First-principles data

Crystal, Method, Remark, Log10 of the forward rate constant in s⁻¹ (200 °C), Log10 of the forward rate constant in s⁻¹ (300 °C), Log10 of the forward rate constant in s⁻¹ (400 °C), "Log10 of the backward rate constant in s⁻¹ (300 °C, per site at unit coverages)"
dissociation of adsorbed CHCNCH into adsorbed CHNCC and H on the Al/Co-terminated CoAl(110) surface, harmonic transition-state theory on optB88-vdW//rev-vdW-DF2, the same calculation in rev-vdW-DF2 missed its lab check on barriers, 2.6, 4.5, 5.9, 6.0
reaction SiH2OCH3* → SiHOCH3* + H* on Si-terminated ZrSi2(021) (axes c < a < b), harmonic transition-state theory on optB88-vdW//rev-vdW-DF2, the same calculation in rev-vdW-DF2 missed its lab check on barriers, 6.6, 7.6, 8.3, 7.9